First-principles data

The As–Zn complex (As$_{Si}$–Zn$_{Si}$) in diamond cubic silicon (charge +1, spin 1, about C3v symmetry, nucleus: Si with 4 Si at 2.35 to 2.36 Å, 5.95 Å from the atom with the most spin, mean of 3 alike) was studied in PBEsol on HSE06 geometries (remark: the ground state is unsure; probably depends on the cell's size; the isotropic part lacks core polarization), where its ²⁹Si isotropic hyperfine coupling constant equals -2.73 MHz and its ²⁹Si anisotropic HFCC A$_{aniso}$ (A∥ = A$_{iso}$ + 2A_aniso) equals -1.43 MHz.